First-principles data

Li3MgNi3RuO8 (P2) by r²SCAN+U → mass per unit volume 5.13 g/cm3, decomposition energy ΔE_d (compound minus competing phases) 16 meV atom⁻¹
MgHfMn2 (P3) by r2SCAN meta-GGA → mass per unit volume 7.47 g/cm3, decomposition energy ΔE_d (compound minus competing phases) 40 meV atom⁻¹, cohesive energy per atom 3.74 eV atom⁻¹, total DOS at the Fermi energy 0.52 per eV per atom
BaTi2Se5 (P2_1/m) by r²SCAN+rVV10 → mass per unit volume 5.27 g/cm3, decomposition energy ΔE_d (compound minus competing phases) 9 meV atom⁻¹, cohesive energy per atom 4.78 eV atom⁻¹, total DOS at the Fermi energy 0.20 per eV per atom
SrIn2GeO6 (Fdd2) by r2SCAN meta-GGA → mass per unit volume 5.96 g/cm3, decomposition energy ΔE_d (compound minus competing phases) 48 meV atom⁻¹, cohesive energy per atom 4.91 eV atom⁻¹
MgScSbO5 (Cc) by r²SCAN+rVV10 → mass per unit volume 4.88 g/cm3, decomposition energy ΔE_d (compound minus competing phases) 23 meV atom⁻¹, cohesive energy per atom 5.61 eV atom⁻¹
BaZnTi2N4 (Ama2) by r2SCAN meta-GGA → mass per unit volume 4.41 g/cm3
Ba3Bi2O7 (I4/mmm) by r2SCAN meta-GGA → mass per unit volume 7.37 g/cm3, decomposition energy ΔE_d (compound minus competing phases) 21 meV atom⁻¹, cohesive energy per atom 4.67 eV atom⁻¹, total DOS at the Fermi energy 0.15 per eV per atom
Hf3Te5 (C2/m) by r²SCAN+rVV10 → mass per unit volume 7.18 g/cm3, decomposition energy ΔE_d (compound minus competing phases) 55 meV atom⁻¹, cohesive energy per atom 4.96 eV atom⁻¹, total DOS at the Fermi energy 0.48 per eV per atom